Simulation summary

Ru2Al9 (P21/c) was studied in PBE, where its mean distance d$_{avg}$ of the 9 nearest atoms from the Ru site equals 2.543 angstrom.